Computed values

HSE06 gives Zn2MnCl6 (C2/c) a calculated direct gap Eg^dir of 4.95 eV.
r2SCAN+U predicts that MoTi4Ba5O15 (Cmmm, no. 65) has a DOS at EF of 0.029 per eV per atom.
r2SCAN gives Sn3Pd4Sr2Sb (P-4m2, no. 115) a dNN(Pd–Sn) of 2.67 angstrom, a dNN(Pd–Sb) of 2.72 angstrom and a dNN(Sr–Pd) of 3.51 angstrom.
r2SCAN+rVV10 predicts that BaSnSiS4 (P21/m) has an electron band mass of 0.49 m0.
r2SCAN predicts that SrAcTcN4 (P21/m) has an elastic stiffness constant C46 of -12.4 GPa.
r2SCAN predicts that Ag2PtPd6 (C2/m, no. 12) has an average Bader volume of Pd of 15.2 Å^3, an average Bader volume of Pt of 17.0 Å^3 and an average Bader volume of Ag of 15.3 Å^3.
r2SCAN gives In3Ag2Mg3 (R32, no. 155) a width of the energy range where the principal components of Re ε differ in sign of 0.00 eV and an average interband dielectric loss factor ε″ over the 800–2500 nm band of 69.
r2SCAN predicts that SrRuSn3 (I4mm) has an Im ε_inter at ħω = 0.5 eV of 52, an Im ε_inter at ħω = 0.75 eV of 31, an Im ε_inter at ħω = 1 eV of 25, an Im ε_inter at ħω = 1.25 eV of 39, an Im ε_inter at ħω = 1.5 eV of 23 and an Im ε_inter at ħω = 2 eV of 16.
r2SCAN predicts that Ga2AgRhLa (P4/nmm, no. 129) has an abs. cross section per particle volume (small sphere in water, 400–700 nm) of 20 μm²/μm³ and an abs. cross section per particle volume (small sphere in water, 700–1350 nm) of 5.6 μm²/μm³.
r2SCAN+U predicts that GaFeF5 (Immm, no. 71) has an average Bader charge of Fe of 1.63 e, an average Bader charge of Ga of 2.24 e and an average Bader charge of F of -0.77 e.
r2SCAN gives D019 Fe3Ge (P63/mmc) a 3d-projected local density of states at the Fermi level per eV per iron atom of 0.54, a 4s-projected local density of states at the Fermi level per eV per germanium atom of 0.051 and a 4p-projected local density of states at the Fermi level per eV per germanium atom of 0.31.
r2SCAN+rVV10 gives Cu2NaCs3Cl6 (P-3m1, no. 164) a calculated bandgap energy of 2.29 eV.
r2SCAN gives GaZn4La2Si3 (P-4m2, no. 115) a position of the reflectivity dip of 400 nm and a R at the reflectance dip of 55 %.
r2SCAN predicts that SrLa3Ni (Pm-3m) has a DOS at EF of 1.50 per eV per atom.
r2SCAN predicts that Mn6C2N (P-31m) has a principal EFG component Vzz at the Mn site of -1.20 ×10²¹ V/m², an asymmetry parameter η of the Mn EFG tensor of 0.62, an unsigned quadrupole coupling constant (QCC) of Mn of 9.61 MHz, a highest Mn NQR frequency of 2.71 MHz, a principal EFG component Vzz at the C site of 0.13 ×10²¹ V/m² and an asymmetry parameter η of the C EFG tensor of 0.00.
r2SCAN+U+rVV10 predicts that Fe2CoTlBr8 (P1, no. 1) has a m(Co) of -2.62 μ_B.